| Compound | Space group | Case | Functional | Maximum local spin moment [Bohr magnetons] |
|---|---|---|---|---|
| trigonal Cs2NaMnH6 | P-3m1 | (11-20) surface plane, d_slab = 6.2 Å | r²SCAN | 1.710 |
| tetragonal MnCo3Ga4 | P4/mmm | - | r2SCAN+rVV10 | 3.285 |
| hexagonal CePdP | P63/mmc | (11-20) surface plane, d_slab = 4.1 Å | r²SCAN | 0.932 |
| triclinic Cs3MnO3 | P1 | - | r2SCAN+rVV10 | 3.172 |